Simulation summary

crystal, symmetry, system, theory, remark, result
PbGe3Te4, R3m, at 3 GPa, QSGW, -, theoretical minimum direct band gap 0.752 eV; median energy of optical transitions 2.149 eV
monoclinic calcium metavanadate (CaV₂O₆), #12, +1.2% biaxial strain in the (001) plane, r²SCAN, -, energy relative to the unstrained structure 0.964 meV/atom; mean in-plane stress σ∥ (positive = tensile) 1.059 GPa
delafossite copper indium oxide, -, +2.25% shear strain between [0001] and [11-20], r2SCAN+rVV10, doubtful, harmonic mean of the directional hole effective masses 3.117 mₑ
monoclinic NiAgCu₂, #10, +2% biaxial strain in the (100) plane, r²SCAN, -, lattice parameter along the a axis 4.419 Å; length of lattice vector b 2.721 Å; lattice parameter c 4.583 Å; volumetric mass density 9.376 g/cc; average nearest-neighbour interatomic distance 2.594 Å; shortest Ni nearest-neighbour distance 2.594 Å